Simulation summary

- tetragonal AlTe (I4/mcm): HSE ΔEf -0.24 eV/atom
- monoclinic Mg4Pt3AuGa2 (C2): HSE ΔEf -0.79 eV/atom
- tetragonal Cs2K2OBr2 (I4/mmm): DFT-LDA (remark: doubtful: it includes the strain energy of another functional's geometry) ΔEf -1.71 eV/atom
- monoclinic BaSe3 (C2/m): PET-OMat-S (machine-learned potential) ΔEf -1.02 eV/atom
- LiTaIrAl (F-43m): RPA@r²SCAN ΔEf -0.70 eV/atom
- CdHgZnSe3 (Imm2): WC ΔEf -0.47 eV/atom
- rhombohedral Li7TaO6 (R3): GGA-PBEsol ΔEf -2.24 eV/atom
- rhombohedral LaTiN2 (R-3m): r²SCAN-L ΔEf -1.53 eV/atom
- monoclinic AsTe2 (C2/m): PET-OMat-S (machine-learned potential) ΔEf 0.02 eV/atom
- rhombohedral LiCa2AgI6 (R3): PET-MAD-S 1.6 (machine-learned potential) ΔEf -1.57 eV/atom
- trigonal Cd5PbSe4Te2 (P3m1): DFT-LDA (remark: doubtful: it includes the strain energy of another functional's geometry) ΔEf -0.39 eV/atom
- tetragonal ZrCu2Ga (P4/mmm): TPSS (remark: doubtful: it includes the strain energy of another functional's geometry) ΔEf -0.19 eV/atom
- rhombohedral ordered Mg0.4Zn0.6O (R3m): r²SCAN ΔEf -2.11 eV/atom
- Ta3WN4 (P-6m2): rev-vdW-DF2 ΔEf -1.06 eV/atom
- Lu2Pd2Ge (Immm): HSE (remark: doubtful: it includes the strain energy of another functional's geometry) ΔEf -1.00 eV/atom
- orthorhombic ReVB2 (Amm2): r²SCAN+rVV10 ΔEf -0.63 eV/atom